DFT results

H2 adsorbate on the Co/Si-terminated CoSi(100) slab with a pre-existing Si adlayer of 13.7 atoms nm⁻², simulation cell of 1.17 nm² in the surface plane
functional: RPBE//rev-vdW-DF2
remark: the same calculation in rev-vdW-DF2 missed its lab check on clean surfaces
adsorption energy (negative if bound): 0.02 eV

splitting of CH2C* into CH2* + C* on Si-terminated HfSi(210) (b < c < a axis setting)
functional: r²SCAN+rVV10//rev-vdW-DF2
remark: not checked against measurements; the surface itself rearranges
reaction energy (each species adsorbed separately): 0.62 eV

cubic lanthanum sesquioxide [Ia-3], interstitial N (N_i)
functional: r²SCAN with HSE06 band edges
remark: a lower state may be missing; such peaks were too low in GaN
emission peak if radiative (hole capture at charge -1): 1.33 eV

monoclinic HfO2(-111) hydroxylated to 2.3 bridged and 2.3 terminal OH groups/nm², intact adsorbed SiMe3F, θ = 0.76 nm⁻²
functional: r²SCAN on r²SCAN+rVV10 geometries
remark: at best metastable, as a reacted form is lower
shift of the vacuum level by the adsorbate (relative to the adsorbate-free surface): -0.66 eV

near-interfacial O_i defect in an a-HfO2/a-InGa3Zn2O8 stack, 5.9 Å into the amorphous InGa3Zn2O8 from interface 1, bonded to 1 Ga + 1 O + 1 Zn at charge 0, bonded to 3 Ga at charge -2, Fermi level at the VBM of amorphous InGa3Zn2O8, against O2 molecules
functional: DFT-r2SCAN
remark: one site in one model; not checked against measurements
formation energy (charge 0): 1.14 eV

wurtzite InN [P63mc], As on N's site, neutral
functional: r²SCAN + T-matrix
remark: not checked against measurements
lowest resonant phonon-scattering frequency (sharp or broad, from the scattering phase shifts): 2.0 THz

excess Sn atom dissolved in methylated organosilicate (SiCOH), one –CH3 per Si, Fermi level at the middle of the band gap
functional: PBEsol on r²SCAN geometries
remark: not checked against measurements; the glass is a bond-switching model; a higher charge may be more stable; no lower charge was tried
most stable charge state: 0.00 e

Ga_Si near the SiO2/Al0.25Ga0.75N heterointerface on the polar faces, 1.2 Å into the amorphous SiO2 from interface 2, the N face, (000-1), of Al0.25Ga0.75N against SiO2, at a site bonded to 1 N + 3 O, Fermi level at the VBM of Al0.25Ga0.75N, against α-Ga and Si
functional: HISS
remark: one site in one model; includes a wider rearrangement of the stack; a hybrid's energy for a metal is a doubtful reference; not checked against measurements
formation energy (charge +1): 1.61 eV